Calculated properties

At the r²SCAN on HSE06 geometries level, a missing gallium atom (VGa) in zinc-blende gallium monoarsenide (charge -2, spin 1/2, about C3v symmetry, nucleus: As with 3 Ga at 2.45 to 2.46 Å, with the most spin) (remark: sensitive to the k-mesh; rough, as it's sensitive to the k-mesh) shows a CQ(⁷⁵As) of 70.1 MHz.